First-principles data

crystal	space group	functional	result
Sc4CO3	Pm-3m, no. 221	r2SCAN	average interband ε₂ between 800 and 2500 nm 11
SrSn3S4	Pm	r2SCAN+rVV10	single-crystal elastic constant C11 63.9 GPa; single-crystal elastic constant C12 23.8 GPa; single-crystal elastic constant C13 20.3 GPa; single-crystal elastic constant C22 81.9 GPa; single-crystal elastic constant C23 39.0 GPa; single-crystal elastic constant C33 72.0 GPa
AuPt2Pd4	C2/m, no. 12	r2SCAN	mean Bader atomic volume of palladium 14.5 Å^3; mean Bader atomic volume of platinum 16.4 Å^3; mean Bader atomic volume of gold 16.8 Å^3
VAgF5	C2/c, no. 15	r2SCAN+U	energy offset ΔE to the next same-spin valence band 0.18 eV
FeCoSe2	P-4m2, no. 115	HSE06	calculated energy gap 1.60 eV
InYSrCl6	P-31c, no. 163	r2SCAN+rVV10	nearest-neighbour bond length d(Y–Cl) 2.64 angstrom; nearest-neighbour bond length d(Sr–Cl) 2.89 angstrom; nearest-neighbour bond length d(In–Cl) 3.15 angstrom
Rh2SrP2	P3_221, no. 154	r2SCAN	dE_g/dP 11.8 meV/GPa; calculated band-gap deformation potential dE_g/d ln V -1.45 eV; calculated volume deformation potential of the minimum direct band gap -1.38 eV; B 124 GPa
Ir3La2Ge5	Ibam, no. 72	r2SCAN	ε2^inter(3 eV) 13; ε2^inter(5 eV) 11